Calculated properties

[HSE06 on r2SCAN geometries] Ge (Fd-3m) with Mn on 1.56% of the Ge sites (6.8×10²⁰ cm⁻³), periodic array of neutral dopants, at the undoped r2SCAN lattice, no spin-orbit coupling, conduction band edge taken at L (remark: not checked against measurements; a negative gap means that bands overlap; its carriers are neither clearly free nor bound): computed energy gap between the highest occupied and lowest unoccupied bands of the doped cell on the k-point mesh = -0.494 eV
[HSE06 on r2SCAN geometries] N-site-doped AlN (P63mc, [Se]/([Se]+[N]) = 6.25%, N_Se = 3.0×10²¹ cm⁻³), periodically repeated neutral dopants, lattice constants fixed at the undoped r2SCAN values, no SOC (remark: not checked against measurements; the structure may be peculiar to so small a cell): computed energy gap between the highest occupied and lowest unoccupied bands of the doped cell on the k-point mesh = 1.521 eV
[r2SCAN] heavily manganese-doped β-Ga2O3 (C2/m) with dopants occupying 8.33% of the gallium sites (3.2×10²¹ atoms/cm³), periodic supercell, dopant charge state q = 0, site next to 6 O, undoped r2SCAN cell parameters, site point group m, SOC not included (remark: not checked against measurements; another form is close in energy, and other methods may prefer it; other states lie between the host-like edges): computed energy gap between the highest occupied and lowest unoccupied bands of the doped cell on the k-point mesh = 0.511 eV
[LAK on r2SCAN geometries] O-doped SiGe (F-43m, 6.25% of Si sites substituted, 1.5×10²¹ cm⁻³), ordered alloy, periodic array of neutral dopants, at the undoped r2SCAN lattice, site symmetry mm2, no spin-orbit coupling (remark: not checked against measurements; the host is distorted throughout the cell; another form is close in energy, and other methods may prefer it; other states lie between the host-like edges): computed energy gap between the highest occupied and lowest unoccupied bands of the doped cell on the k-point mesh = 0.369 eV